DFT results

Q: What does DFT (r2SCAN) give for LiZr2S3 in P31?
A: The volume is 17.4 Å³/atom.

Task: estimate the DFT (r2SCAN) result for full-Heusler Fe<sub>2</sub>NbAl in Fm-3m, no. 225.
Answer: shear modulus of elasticity 148 GPa and modulus of elasticity in tension 365 GPa

Task: estimate the DFT (r2SCAN) result for the iron nitride FeN in P4<sub>2</sub>/mnm, no. 136.
Answer: shear modulus of elasticity 52 GPa and modulus of elasticity in tension 140 GPa

Task: estimate the r2SCAN+rVV10 result for the bismuth zirconium oxide Bi<sub>2</sub>ZrO<sub>5</sub> in P2, no. 3.
Answer: ρ 8.05 g cm⁻³, formation energy with respect to competing phases 35 meV/atom and cohesive energy 5.40 eV atom⁻¹

Q: What does r2SCAN+DMFT at 600 K with a fixed double counting give for Mn5FeAl3B6 in Amm2 (double counting: fixed, bands: r2scan, kelvin: 600)?
A: The DMFT magnetic-ion character of the band-edge states (lesser of the two edge values, 0 if there is no gap or a broad band defines it) is 0.00 %.

Q: What does DFT (r2SCAN) give for MgMn2Ga in I4/mmm?
A: The bulk modulus B<sub>0</sub> is 70 GPa.

Task: estimate the G0W0@r2SCAN result for the vanadium oxide V<sub>2</sub>O<sub>5</sub> in Fdd2, no. 43.
Answer: calculated smallest direct gap from G0W0 with spin-orbit coupling 4.64 eV and calculated difference between the direct and fundamental band gaps (G0W0+SOC) 0.00 eV

Task: estimate the DFT (r2SCAN) result for the scandium germanide Sc<sub>3</sub>Ge in Cmcm, no. 63.
Answer: volume 22.2 Å³/atom